B3LYP-D4/C-PCM run on first transition state in the aqueous cleavage of the Si-O bond of SiF3-OAl(OH)3⁻ (a cluster model of a silicate of Al) by water, 3 further explicit waters, in pure water, associative path; at this point: Si-O forms finished: Si–O(leaving group) distance = 1.562 Å, imag. freq. (abs. value) = 77 cm^-1, length of the partially formed Si-O bond = 2.586 Å, angle θ between the incipient bond and the bond to the leaving group (LG) = 83 degrees
B3LYP-D4/C-PCM run on first intermediate in the aqueous cleavage of the Si-O bond of SiF-O at a corner of the cage Si4O6, whose other corners bear H (a cluster model of SiO2) by water (helped by H3PO4), 3 further explicit waters, etchant at 1 mol/L, associative path; at this point: adduct finished: Si–O(leaving group) distance = 1.691 Å
B3LYP-D4/C-PCM run on TS1 in water for H3PO4 breaking the Si-O linkage of Si(CH3)(OH)2-OSiH3 (cluster model for a low-k organosilicate dielectric), 4 further explicit waters, etchant at 1 mol/L, associative path; at this point: Si-O forms finished: Si–O(leaving group) distance = 1.679 Å, imag. freq. (abs. value) = 99 cm^-1, length of the partially formed Si-O bond = 2.306 Å, angle θ between the incipient bond and the bond to the leaving group (LG) = 173 degrees
B3LYP-D4/C-PCM run on third intermediate in the aqueous cleavage of the Si-O bond of SiF3-OTi(OH)3 (a cluster model of a silicate of Ti) by OH⁻, 3 further explicit waters, etchant at 1 mol/L, associative path; at this point: adduct finished: Si–O(leaving group) distance = 1.805 Å
B3LYP-D4/C-PCM run on the second transition state in the aqueous cleavage of the Si-O bond of Si(OSiH3)3-OH (a cluster model of SiO2) by water (helped by F⁻), 3 further explicit waters, etchant at 1 mol/L, associative path; at this point: 2 H transfers finished: Si–O(leaving group) distance = 1.801 Å, imag. freq. (abs. value) = 544 cm^-1